DFT results

compound; symmetry; theory; cell parameter a [Å]; cell length c [Å]; density ρ [g/cm3]; mean NN distance [Å]; minimum first-shell distance around Mn [Å]; largest Mn–ligand distance in the first coordination shell [Å]
tetragonal MgMnSe2; P-4m2, #115; PBEsol; 4.166; 5.828; 3.895; 2.528; 2.515; 2.515